formula & symmetry & case & functional & V/N [Å3/atom] \\
\hline
monoclinic SbSeCl & C2/m & - & r2SCAN+D3(BJ) & 27.5 \\
hexagonal ZnMg3O4 & P-6m2 & +1% [11-20] uniaxial strain & DFT-r2SCAN & 11.1 \\